Calculated properties

CdNi3Mn4O12 (space group Im-3)
functional: PBE+U
cell volume per atom: 10 Å3/atom

orthorhombic Sn$_3$CuO$_4$ (space group Fmm2, no. 42)
functional: r²SCAN+D3(BJ)
net spin moment: 0.0 Bohr magnetons per atom

rhombohedral AlGa$_6$Sb$_3$As$_4$ (space group R3m, no. 160)
functional: PET-OMat-S (machine-learned potential)
cell volume per atom: 26 Å3/atom

m-hafnium dioxide, under an applied pressure of 5 GPa
functional: GGA-PBE
remark: doubtful
reciprocal of the direction-averaged inverse hole effective mass: 2.646 m_e

cubic CrKH$_3$ (space group Pm-3m, no. 221)
functional: DFT-LDA
min. optical phonon freq. at Γ (imag. as negative): 191.0 1/cm

SrSn3 (space group Pm-3m)
functional: GGA-PBEsol
min. optical phonon freq. at Γ (imag. as negative): -32.88 1/cm

rock-salt scandium(III) nitride, shear strain of +2.25% between the [001] and [110] directions
functional: GGA-PBE
min. optical phonon freq. at Γ (imag. as negative): 278.9 1/cm

monoclinic magnesium titanium trioxide (space group Cm, no. 8)
functional: AM05
computed smallest direct gap: 2.659 eV
experiment: MgTiO3 (geikielite, R-3): band gap 3.7 eV

hexagonal vanadium(III) nitride (space group P6$_3$mc, no. 186), under an applied pressure of 9 GPa
functional: GGA-PBE
electronic DOS g(E$_F$): 0.410 states/eV per atom
Fermi velocity averaged over the Fermi surface: 2.365 10⁵ m/s

monoclinic Ir$_3$PdSiGe$_3$ (space group Pm, no. 6)
functional: DFT-LDA
density of states within about 0.2 eV of the Fermi energy: 0.293 states/eV per atom

InScNAs (space group P3m1)
functional: DFT-LDA
cell volume per atom: 20 Å3/atom

orthorhombic Zn$_2$Ta (space group Cmmm, no. 65)
functional: GGA-PBE
density of states within about 0.2 eV of the Fermi energy: 0.292 states/eV per atom